DFT results

Calculations on a Mg_Zn center in ZnCs3H5 (I4/mcm, No. 140) (in equilibrium with the competing phases the host would decompose into) with r2SCAN with HSE06 band edges yield a formation energy with Fermi level at valence band top (charge +2) of -1.48 eV and a formation energy with Fermi level at valence band top (charge 0) of 0.03 eV.

Calculations on a Cu_i center in moganite (SiO2) (C2/c, No. 15) (defect formation energy minimized over growth conditions) with r2SCAN with HSE06 band edges (remark: further charges may be stable) yield a formation energy with Fermi level in mid gap of 2.32 eV.

With PBE0, we obtain for a La_Hf-Si_Hf pair in ZrHfO4 (Pc, No. 7) (alloy with ordered site occupancy) (remark: the host may rearrange around La_Hf–Si_Hf(+1)) a transition level above valence band (+1/0) of 0.98 eV.

Calculations on a v_Y⁰ center in Cr6YGe6 (Amm2, No. 38) (yttrium-rich environment) with r²SCAN yield a unrelaxed formation energy of 3.44 eV and a change of net moment of 0.1 μB.

Calculations on a 15R-ZnS(01-12) slab (terminated by half a layer of S over Zn, S and Zn, from the bulk band edges) with HSE yield an ionization energy of 6.95 eV. In the lab, ZnS (phase not stated) shows an ionisation energy of 7.5 eV (photothreshold).

With HSE, we obtain for an Al_Zr-La_Zr pair in m-ZrO2 (remark: the host may rearrange around Al_Zr–La_Zr(0)) a binding energy (positive if they attract) (Al_Zr(0) + La_Zr(0) → Al_Zr–La_Zr(0)) of 2.06 eV.

Calculations on a CdBaSbF(102) slab (P4/nmm, No. 129) (terminated by CdF over Sb) with r2SCAN+rVV10 yield an outer atoms move out from slab middle (F) of -0.15 Å and an outer atoms move out from slab middle (Cd) of -0.26 Å.

With r²SCAN, we obtain for a v_Be⁰ center in Sn2Be2As3P (C2, No. 5) (beryllium-rich environment) a defect formation energy of 2.82 eV.

With r2SCAN with HSE06 band edges, we obtain for Sr2TeF2 (I4/mmm, No. 139) a p type limit above valence band of -0.40 eV and a n type limit below conduction band of -0.26 eV.

Calculations on a BiTi2(103) slab (I4/mmm, No. 139) (terminated by half a layer of Ti over Ti and Bi) with r²SCAN yield a moment within spheres of topmost atoms (Ti) of 0.71 μB.

Calculations on a CoZnF6(01-12) slab (R-3, No. 148) (terminated by F over 2 F) with r2SCAN+U yield a filled surface states above valence top of 0.24 eV and a tensile surface stress averaged over directions of 0.7 N/m.

Calculations on the Ga–In antisite pair in Ga7InAs8 (F-43m, No. 216) (charge: 0) with r²SCAN yield an energy to exchange two nearby atoms of -0.23 eV.